First-principles data

formula  space group  method  linear thermal expansion coefficient αa at 300 K [ppm/°C]  αb (300 K) [ppm/°C]  c-axis CTE at 300 K [ppm/°C]  experimental value
alpha-zinc pyrovanadate  C2/c  r²SCAN  1.0  5.4  1.7  -
calciotantite (CaTa₄O₁₁)  -  r²SCAN  7.4  7.4  -1.7  -
dimolybdenum carbide  Pbcn  r²SCAN  8.0  2.9  4.6  linear thermal expansion coefficient 8 10⁻⁶/K (orthorhombic), linear thermal expansion coefficient 7.8 10⁻⁶/K (β, orthorhombic)
Hf2Ge  I4/mcm  r²SCAN  5.9  5.9  11.1  -